Computed values

- CuIrS2 [R-3m], 193Ir Mössbauer spectrum: r2SCAN Ir isomer shift relative to Ir metal -0.52 mm/s